First-principles data

- bare Cu(111) slab, surface Cu atom (bonded to 9 Cu, and to Br of the adsorbate; level with the adsorbate-free surface's top heavy atom; one of 6 alike) beside reacted Br2 (split into 2 × Br (on Cu)), areal coverage of 1.14 per square nanometer: r2SCAN on r2SCAN+rVV10 geometries (remark: other products may be lower) ground-state Bader charge of Cu 0.10 e, Bader charge on core-ionised Cu, counting the hole's positive charge 0.60 e, spread of the Cu 2p3/2 initial-state shifts across like atoms (highest minus lowest) 0.12 eV